Compound & Symmetry & Method & Result \\
\hline
CrFeP & Pnma & r²SCAN & crystallographic density Dx 6.71 g/cm³; decomposition energy (negative if stable) -130 meV/atom; cohesive energy Ec 4.36 eV per atom \\
ScAlCO & P63mc & r²SCAN & static k value 19.2 \\
BaCa2O3 & P-3m1 & r²SCAN & crystallographic density Dx 4.58 g/cm³; decomposition energy (negative if stable) 88 meV/atom; cohesive energy Ec 5.43 eV per atom \\
beta-MgMoO4 & C2/m & HSE06 & highest principal lattice thermal conductivity at 300 K from the Peierls–Boltzmann equation with the HSE06 hybrid functional 2.63 W/(m·K) \\
K2NiF4-type Sr2VO4 & - & r²SCAN & width of the transparency window above the lowest plasmon 1.07 eV; hyperbolic bandwidth 0.86 eV; CIELAB chroma C*ab 8; lightness in CIE L*a*b* colour space 47; CIELAB a* -8; b* (yellowness/blueness) 0.0 \\
Sn2GeSi & I-42d & r²SCAN & calculated electronic band gap 0.31 eV \\
HoRu2SiC & Cmcm & linear response in r2SCAN & EPC constant λ 0.40 \\
Hf2S & P-3m1 & r²SCAN & heat of formation -1.14 eV per atom \\